Simulation summary

a-SiO2 with an OH site density of 4.1 sites/nm², reaction Ru(acac)2(CO)2 → Ru(acac)2(CO)* + CO (Ru(acac)2(CO)2 = bis(acetylacetonato)dicarbonylruthenium) at a full inhibitor layer of bis(dimethylamino)dimethylsilane (bound by SiMe2(NMe2)2 + H* → SiC4H12N* + C2H7N; 2.1 per nm²), 1.45 nm² slab cell, gas phase at 10 Pa | transition-state theory on optB88-vdW//r2SCAN+rVV10 (remark: not checked against measurements; one patch of a glass that a learned potential made; the slab has a lower form; with estimated vibrations) | log10 of the forward rate constant from the adsorbed state (s⁻¹) at 250 °C -10.9